| compound | space group | case | theory | remark | result |
|---|---|---|---|---|---|
| IGZO (InGaZnO$_4$) | P2/m, #10 | Hf$_{\mathrm{In}}$–Zn$_{\mathrm{Ga}}$ pair, cation-ordered structure, lowest-energy configuration for each charge state | DD-r2SCAN | not checked against measurements | transition level above valence band (+1/0) 1.03 eV; pressure coefficient of the transition level's height above the valence band (+1/0) -15 meV/GPa; pressure coefficient of the transition level's depth below the conduction band (+1/0) 38 meV/GPa |
| Dy2O3 | Ia-3 | As on O's site | G0W0 from r2SCAN + r2SCAN relaxation energies | the host's gap may be too narrow; not converged with the cell's size; not checked against measurements; 4f levels left out | transition level above valence band (+1/-1) 3.63 eV |
| a vacancy of O in free-standing monolayer BiOCl | - | - | rev-vdW-DF2 | such values missed their lab check | transition level above valence band (+2/0) 1.83 eV; transition level below conduction band (+2/0) 0.92 eV; transition level relative to the vacuum level (+2/0) -5.83 eV; transition level above valence band (0/-2) 3.08 eV; transition level below conduction band (0/-2) -0.32 eV; transition level relative to the vacuum level (0/-2) -4.58 eV |
| 2H-MoSe2 | P63/mmc | Zn on Mo's site | DD-RSH-CAM | a charge may not be stable | transition level above valence band (+1/0) 0.01 eV; transition level below conduction band (+1/0) 1.37 eV; transition level above valence band (0/-1) 0.09 eV; transition level below conduction band (0/-1) 1.30 eV |
| GeSi$_3$ | P$\bar{4}$m2, #115 | Y$_{\mathrm{Ge}}$ center, ordered alloy | r2SCAN with HSE06 band edges | less sure for a partly filled d or f shell; this method missed its lab check | transition level above valence band (0/-1) 0.14 eV; transition level below conduction band (0/-1) 0.78 eV |
| rutile GeO2 | P42/mnm | Ce on Ge's site | DD-RSH-CAM | less sure for a partly filled d or f shell; the host's gap may be too wide; not checked against measurements | transition level above valence band (+1/0) 1.00 eV; transition level below conduction band (+1/0) 4.23 eV |
| Nb on Mo's site beside N on S's site in free-standing monolayer 2H-MoS2 | - | - | r2SCAN+rVV10 | such values missed their lab check | transition level above valence band (0/-1) 0.88 eV; transition level below conduction band (0/-1) 0.88 eV; transition level relative to the vacuum level (0/-1) -5.28 eV; transition level above valence band (-1/-2) 1.93 eV; transition level below conduction band (-1/-2) -0.16 eV; transition level relative to the vacuum level (-1/-2) -4.23 eV |
| low quartz (silica) | - | B$_{\mathrm{Si}}$–C$_{\mathrm{O}}$ pair, energetically preferred configuration in each charge state | r2SCAN | its two charges lie on unlike sites or axes; not checked against measurements | transition level above valence band (0/-1) 4.26 eV; pressure coefficient of the transition level's height above the valence band (0/-1) 45 meV/GPa; pressure coefficient of the transition level's depth below the conduction band (0/-1) 48 meV/GPa |
| B-tantalum pentoxide | - | Ru$_{\mathrm{i}}$ center | r2SCAN with HSE06 band edges | a lower state may be missing; less sure for a partly filled d or f shell; the host's gap is unsure | transition level above valence band (+2/0) 4.00 eV; transition level below conduction band (+2/0) 0.74 eV |
| substitutional Bi on the B site (Bi_B) in freestanding monolayer h-BN | - | - | rev-vdW-DF2 | such values missed their lab check | transition level above valence band (0/-1) 4.37 eV; transition level relative to the vacuum level (0/-1) -1.60 eV |
| diamond cubic Si | Fd-3m | interstitial Cd, net spin 0 μB at charge +2 and 1 μB at charge +1 | r2SCAN | one charge is never the lowest (negative U); this method missed its lab check | transition level above valence band (+2/+1) 0.28 eV; transition level below conduction band (+2/+1) 0.49 eV |
| baddeleyite-type hafnium oxide | - | Mo$_{\mathrm{Hf}}$ center, M$_{tot}$ = 2 μ_B at q = -2, M$_{tot}$ = 1 μ_B at q = -3 | DD-r2SCAN | one charge is never the lowest (negative U) | transition level above valence band (-2/-3) 6.27 eV; transition level below conduction band (-2/-3) 0.31 eV |
| β-silicon nitride | - | Nb$_{\mathrm{Si}}$ center, M$_{tot}$ = 0 μ_B at q = +1, M$_{tot}$ = 1 μ_B at q = 0 | r2SCAN | this method missed its lab check | transition level above valence band (+1/0) 2.05 eV; transition level below conduction band (+1/0) 2.94 eV |
| CuAu-ordered AlGaAs$_2$ | - | Cd$_{\mathrm{Ga}}$ center, ordered alloy | DD-RSH-CAM | may be too deep; this method missed its lab check | transition level above valence band (0/-1) 0.37 eV; transition level below conduction band (0/-1) 1.66 eV |
| N substituting for Se in free-standing monolayer 1T-SnSe$_2$ | - | - | HSE06 | the defect holds the carrier little better than the perfect sheet does; such values missed their lab check | transition level above valence band (+2/+1) -0.38 eV; transition level below conduction band (+2/+1) 1.91 eV; transition level relative to the vacuum level (+2/+1) -6.96 eV |
| fluorite ceria | - | Cl$_{\mathrm{i}}$ center | r2SCAN with HSE06 band edges | a lower state may be missing; r2SCAN misplaces the host's 4f levels; an unsure finite-size correction; the host's gap may be too narrow | transition level above valence band (+5/+3) 0.50 eV; transition level below conduction band (+5/+3) 3.12 eV |
| wurtzite GaN | P63mc | P on N's site next to a vacancy of N, in its lowest form at each charge | HSE06 | not checked against measurements | transition level above valence band (0/-1) 2.88 eV; pressure coefficient of the transition level's height above the valence band (0/-1) 4 meV/GPa; pressure coefficient of the transition level's depth below the conduction band (0/-1) 34 meV/GPa |
| Hf-for-W substitution in a freestanding 2H-phase WSe$_2$ monolayer | - | - | dielectric-dependent range-separated hybrid r2SCAN | such values missed their lab check | transition level above valence band (+1/0) 0.19 eV; transition level below conduction band (+1/0) 2.38 eV; transition level relative to the vacuum level (+1/0) -5.57 eV; transition level above valence band (0/-1) 1.00 eV; transition level below conduction band (0/-1) 1.58 eV; transition level relative to the vacuum level (0/-1) -4.77 eV |
| zinc-blende GeSi | - | Nb$_{\mathrm{Si}}$ center | DD-RSH-CAM | less sure for a partly filled d or f shell; a charge may not be stable | transition level above valence band (+1/0) 0.06 eV; transition level below conduction band (+1/0) 0.95 eV |
| baddeleyite (zirconia) | - | Ni$_{\mathrm{i}}$ center | r2SCAN with HSE06 band edges | a lower state may be missing; less sure for a partly filled d or f shell; the host's gap may be too narrow | transition level above valence band (+3/+2) 0.79 eV; transition level below conduction band (+3/+2) 4.42 eV; transition level above valence band (+2/+1) 2.80 eV; transition level below conduction band (+2/+1) 2.41 eV; transition level above valence band (+1/0) 3.83 eV; transition level below conduction band (+1/0) 1.38 eV |
| Al$_7$InN$_8$ | Cm, #8 | Sb$_{\mathrm{Al}}$ center, ordered alloy, Wyckoff position 2a, coordinated by 4 N at an average distance of 1.91 Å | G0W0 from r2SCAN + r2SCAN relaxation energies | the host's gap may be too narrow; not converged with the cell's size; not checked against measurements | transition level above valence band (+2/+1) 2.94 eV; transition level above valence band (+1/0) 3.02 eV |
| F_ad on free-standing ML 2H-WS$_2$ | - | - | dielectric-dependent range-separated hybrid r2SCAN | such values missed their lab check | transition level above valence band (+1/0) 0.87 eV; transition level below conduction band (+1/0) 2.06 eV; transition level relative to the vacuum level (+1/0) -5.56 eV; transition level above valence band (0/-1) 1.55 eV; transition level below conduction band (0/-1) 1.38 eV; transition level relative to the vacuum level (0/-1) -4.88 eV |
| hexagonal lanthanum oxide | P$\bar{3}$m1, #164 | P$_{\mathrm{La}}$ center | HSE06 | r2SCAN misplaces the host's 4f levels; the host's gap may be too narrow | transition level above valence band (+2/0) 3.79 eV; transition level below conduction band (+2/0) 1.48 eV |
| ZnTe | F-43m | interstitial F | DD-RSH-CAM | a lower state may be missing; spin-orbit coupling matters here, and is left out; this method missed its lab check | transition level above valence band (+1/-1) 0.43 eV; transition level below conduction band (+1/-1) 2.38 eV |